Calculated properties

transition-state theory on PBEsol run on a single Ir adatom at a B step (with a triangular microfacet) of Pd(111) (remark: the same calculation in r2SCAN+rVV10 missed its lab check on barriers; the adatom is metastable, as it's lower once it enters or rearranges the surface) finished: jump rate per path parallel to the step at its foot, 25 °C = 1.4 s⁻¹, jump rate per path parallel to the step at its foot, 100 °C = 400 s⁻¹, jump rate per path parallel to the step at its foot, 250 °C = 240000 s⁻¹, jump rate per path parallel to the step at its foot, 400 °C = 8.5e+06 s⁻¹
harmonic transition-state theory on optB88-vdW//rev-vdW-DF2 run on conversion of surface-bound cyclo[CCHCHCHCHCH] to cyclo[CCCHCHCHCH] by O adatoms, with OH* as co-product, on Ir(100) (remark: the same calculation in rev-vdW-DF2 missed its lab check on barriers; the barrier may be too low, as DFT didn't follow the whole path) finished: log10 of the forward rate constant in site⁻¹ s⁻¹ at 200 °C and unit coverages = 5.3, log10 of the forward rate constant in site⁻¹ s⁻¹ at 300 °C and unit coverages = 6.6, log10 of the forward rate constant in site⁻¹ s⁻¹ at 400 °C and unit coverages = 7.6, base-10 logarithm of the per-site reverse rate constant in s⁻¹ at 300 °C and unit coverages = 3.4
r2SCAN+rVV10 run on a single Al adatom on Ag(100) finished: nearest-neighbour distance to Ag at the saddle point for the most facile hop = 2.50 angstrom, saddle-point height over the outermost atom of the clean surface, lowest-energy hopping path = 1.95 angstrom, atoms-in-molecules (AIM) charge at the saddle point of the minimum-barrier hop = 0.73 e, magnitude of the Hirshfeld atomic spin population N↑ − N↓ of the adatom at the easiest hop's saddle point = 0.00 μ_B
r2SCAN+rVV10 run on amorphous SiO2 with an areal OH density of 4.1 groups/nm², reaction O-H* + O-VO(OiPr)2* → (O)2VO(OiPr)* + iPrOH (later ligand exchange; following O-H* + VO(OiPr)3 → O-VO(OiPr)2* + iPrOH; the grafted V is bonded to one O of the surface), lateral cell area of 1.45 nm² (remark: not checked against measurements; one patch of a glass that a learned potential made) finished: overall reaction energy, products separated = 1.17 eV, ΔE(ads. products), pre-desorption reaction energy = 0.45 eV, energy of desorption of the gaseous product = 0.71 eV
r2SCAN run on Si(100)-(2×1) with one NH2–H pair on every dimer, NH2 all on the same side of the row, recoil ejection of H from the surface, 1.18 nm² slab at 0 K, H launched along the outward normal from 0.89 Å below the top atom, 1 bond to substrate Si (remark: Bader's method divides the host's own bonds unreliably) finished: mean Bader charge ⟨q_Si⟩ of its bonding partners before the recoil = 0.56 e
rev-vdW-DF2 on r2SCAN+rVV10 geometries run on a-ZrSiO4, one triplet O2 molecule, at one cell's bottleneck, in a ring of 3 Zr, 2 Si and 5 O atoms, centred 1.95 Å from the nearest atom of the undisturbed glass, closest contact O to O 2.35 Å (remark: not checked against measurements; a learned potential made the glass; bonds of the glass change; the search can miss sites where the gas takes an electron or reacts) finished: permeation energy barrier ΔE_perm (top of the easiest pathway through the glass, with the free gas as zero) = 1.70 eV, diffusion energy barrier ΔE_diff (top of the easiest pathway through the glass, with the lowest-energy site as zero) = 1.51 eV
HSE06 on r2SCAN geometries run on hexagonal silicon carbide (SiC) [P63mc, No. 186], Si-site Mg at the Si-core Frank partial dislocation of vacancy character, 4H, 1/4[0001] Burgers vector, ⟨11-20⟩ line, (0001) fault, lowest core configuration found, one defect per 12.3 Å of dislocation line (remark: not checked against measurements) finished: ε(+1/0) − E_VBM in the bulk = 0.32 eV, ε(0/-1) − E_VBM in the bulk = 0.67 eV, ε(-1/-2) − E_VBM in the bulk = 1.15 eV
HSE06 run on monoclinic gallium oxide, substitutional Hf on the Ga site adjacent to substitutional C on the O site, lowest-energy structure taken separately for each charge (remark: not checked against measurements) finished: Ω_rel for q = -1 with E_F at the valence-band maximum = 17.5 Å3, V_rel (q = -1, E_F = CBM) = 10.1 Å3, rate of change of the formation energy with equibiaxial tensile strain in (001), charge -1, Fermi level at the top of the valence band = -294 meV/%, linear coefficient of E_f(ε) for uniaxial stress in the [100] direction, ε > 0 in tension, charge state -1, ε_F at the VBM = -73 meV/%
r2SCAN+rVV10 run on Zn_6/ML-MoTe2 (ML = monolayer), lowest-energy isomer identified, without surface reaction (remark: this method missed its lab check; a larger cell may hold a lower, longer shape) finished: −E_form per atom of the adsorbed cluster, relative to isolated adatoms (positive = stable) = 0.37 eV, binding energy of one atom to the rest of the adsorbed cluster, relative to an isolated adatom (positive if bound) = 0.44 eV, per-atom energy with the bulk metal as zero = 1.11 eV, cohesive energy per atom of the adsorbed cluster, including its bonding to the surface, vs. free atoms (positive = bound) = 0.58 eV, fragmentation energy into adsorbed clusters of 4 and 2 atoms = 0.74 eV, fragmentation energy into adsorbed clusters of 3 and 3 atoms = 0.53 eV
CCSD(T)//ωB97X-D3(BJ) run on gas-phase reaction MoCl2F3 + HF → MoClF4 + HCl (remark: the same calculation in ωB97M-V missed its lab check on activation energies; its basis overbinds saddles with such heavy atoms, so the barrier is probably too low) finished: Δ‡H at 298 K (doublet PES, referenced to separated reactants) = 0.3 kJ mol⁻¹
PBE0-D3(BJ)//ωB97X-D3(BJ) run on gas-phase reaction Hf(CH3O)2Cl2 + CH3OH → Hf(CH3O)3Cl + HCl (remark: the same calculation in ωB97M-V missed its lab check on transition metals' reaction enthalpies) finished: H(products) − H(reactants) at 298 K = 27.9 kJ mol⁻¹
HISS run on O vacancy defect near the interface of an amorphous SiO2 film with a β-Ga2O3(-201) substrate, β-Ga2O3 side of interface 2, 6.1 Å deep, site bound to 4 Ga atoms (remark: one site in one model; not converged with the cell's size; an unsure charge correction; the same calculation in HSE06 missed its lab check) finished: (+2/0) defect level above E_V of β-Ga2O3 = 3.70 eV
PBEsol run on Sn_2 on O-terminated TiN(111), O filling every site of the next N layer, lowest-energy isomer identified, without surface reaction (remark: the same calculation in r2SCAN+rVV10 missed its lab check; an idealized termination) finished: −E_form per atom of the adsorbed cluster, relative to isolated adatoms (positive = stable) = -0.36 eV, binding energy of one atom to the rest of the adsorbed cluster, relative to an isolated adatom (positive if bound) = -0.73 eV
ωB97X-D3(BJ) run on gaseous AsMe2(NHtBu), name: (tert-butylamino)dimethylarsine finished: zero point energy (ZPE) = 5.818 eV
PBE0-D3(BJ) on r2SCAN+rVV10 geometries run on a-Si4O5N2, reaction Si-N + HBr → Si-Br + H-N of one molecule with one Si-N bond, at one 1.75 Å Si–N bond selected for a low-energy product, attacked Si coordinated by 2 O and 2 N, leaving N by 3 Si at 88° and 137° to that bond (remark: the same calculation in r2SCAN+rVV10 missed its lab check on reaction energies; a learned potential made the glass) finished: reaction energy ΔE referenced to the isolated molecule and the bare glass, negative if favorable = -1.60 eV
ωB97M-V//ωB97X-D3(BJ) run on intermediate complex in the gas-phase insertion reaction of RuCl2(CO)3 with SiCl2 forming Ru(SiCl3)Cl(CO)3, singlet state, old and new bonds both present (remark: not checked against measurements) finished: H_rel (298 K, separated reactants as zero) = -237.6 kJ mol⁻¹
r2SCAN+rVV10 run on NH2/NH-terminated β-Si3N4(0001) (6.0 and 6.0 nm⁻², respectively), reaction N-GaMe2* + N2H4 → N-GaMe(NHNH2)* + CH4 (co-reactant's ligand exchange; following N-H* + GaMe3 → N-GaMe2* + CH4; the grafted Ga is bonded to one N and one NH2 of the surface), lateral cell size 1.50 nm² (remark: not checked against measurements) finished: pre-reaction adsorption energy (negative = energetically favorable) = -0.58 eV, ΔE from infinitely separated reactants to infinitely separated products = -0.67 eV, overall reaction energy at the most favourable site found (isolated reactants → isolated products) = -1.16 eV, net energy change for adsorption plus surface reaction, starting from separated reactants and excluding product desorption = -0.85 eV, volatile by-product desorption energy = 0.18 eV
HISS run on an O vacancy near the interface of GeO2 on Ge(001), 1.9 Å into the amorphous GeO2 from interface 1, total charge 0, reaction: Ge-Ge + H2O → Ge-OH + H-Ge (remark: one path at one site in one model; may include a change elsewhere in the stack; more than one step, with one saddle converged; the products have a lower arrangement; not checked against measurements) finished: reverse energy barrier = 1.16 eV
r2SCAN run on NiSi2 [Fm-3m], interstitial W next to a vacancy of Si, in a hole beside the vacant site (remark: not checked against measurements; the real crystal may never be dilute in its defects) finished: formation energy relative to that of W on Si's site = -0.95 eV, E_f − E_f,min for W sites, Ni-rich limit bounded by zero native defect formation energy = 0.00 eV, E_f − E_f,min for W sites, Si-rich limit bounded by zero native defect formation energy = 1.86 eV, ΔE_f relative to the most stable W site (midpoint chemical potentials) = 0.74 eV
ωB97M-V//ωB97X-D3(BJ) run on gas-phase dissociation W(CO)4(py)⁺ → W(CO)3(py)⁺ + CO, py: pyridine (remark: not checked against measurements; far from the other functionals) finished: E_diss at 0 K = 1.53 eV
r2SCAN run on amorphous In-Zn oxide (In:Zn = 1:2), 24 In atoms, defect-free, quenched sample 5 (remark: not checked against measurements; a learned potential made the glass) finished: mean initial-state ΔE_B(In 1s) for the 3 sites with In–O coordination number 4 (zero at the mean of all In sites) = 0.45 eV, mean initial-state ΔE_B(In 1s) for the 7 sites with In–O coordination number 5 (zero at the mean of all In sites) = 0.15 eV, mean initial-state ΔE_B(In 1s) for the 14 sites with In–O coordination number 6 (zero at the mean of all In sites) = -0.17 eV
HSE06 run on polar Pca2₁ phase of Hf0.5Zr0.5O2 with 6.25 cat.% Al and F on 3.12% of anion sites, zero stress, one Hf15Zr15Al2O62F2 special quasirandom structure (SQS) (remark: not checked against measurements) finished: VRH bulk modulus = 191 GPa, Hill-averaged shear modulus = 100 GPa
r2SCAN run on amorphous In-Ga-Zn oxide (In:Ga:Zn = 1:4:1), O atom (neighbours Ga at 1.85 Å (which has 4 O), Ga at 1.92 Å (5 O), Ga at 1.95 Å (4 O); 3.72 Å from the defect) at interstitial H (charge -1; as H on metal; nearest metals In at 1.9 Å, Ga at 1.9 Å, Zn at 2.6 Å, Ga at 2.8 Å and Zn at 3.1 Å) (remark: such values missed their lab check; a learned potential made the glass; usually not the lowest form at this charge; includes a lasting rearrangement of the glass) finished: nuclear quadrupole coupling constant C_Q of ¹⁷O = 3.55 MHz, electric field gradient asymmetry parameter = 0.06
r2SCAN+rVV10 run on freestanding (100)-oriented antipolar Pbca Hf0.5Zr0.5O2 thin film with a thickness of 6 cation layers, 3 H2O adsorbed on each side of the slab per 27 Å² cell, Hf and Zr on alternating planes, indexed to a 10.0 × 5.2 × 5.1 Å bulk cell (remark: not checked against measurements; some molecules are loosely bound and turn easily; sensitive to the arrangement of H; the k-mesh can miss a band edge) finished: E_vac − E_CBM(bulk) averaged over both faces = 2.03 eV